1. GeOs in No. 198: GW (G0W0 from PBEsol) calculated minimum direct energy gap 0.690 eV
2. CaCd2O8Zn5 in No. 156: DFT-PBEsol (remark: doubtful: the gap is so narrow that the bands may be crossed or inverted) calculated minimum direct energy gap 0.089 eV